Q: What does rev-vdW-DF2 give for the reaction Ru(chd)(CO)3* → Ru(CO)3* + chd* on Ru(0001) precovered with 10.1 H per nm² (1.59 nm² cell, chd: 1,3-cyclohexadiene) (remark: this method missed its lab check on clean surfaces' barriers; the barrier may be too high, as the path starts above the reactants' lowest state; the search may have missed a lower arrangement of the layer; only an estimate, as no saddle converged; the clean surface's value is doubtful)?
A: The E$_{TS}$(covered) − E$_{TS}$(clean), both relative to the gas phase is 0.56 eV.

Q: What does RPBE//rev-vdW-DF2 give for CO$_{2}$* dissociation to CO* + O* on C/Mo(110) with 5.3 C atoms/nm² (1.12 nm² cell) (remark: the layer has a lower arrangement that the search missed; the surface itself rearranges)?
A: The E$_{TS}$(covered) − E$_{TS}$(clean), both relative to the gas phase is -0.48 eV.